Task: estimate the r2SCAN with independent particles and G0W0's gap, at 230 nm result for tetragonal LiAlTiO₄ [P4₁22, no. 91].
Answer: optical birefringence at λ = 230 nm (provided ħω is below the direct bandgap) 0.028 and refractive index at 230 nm (for photon energies below the direct gap) 2.32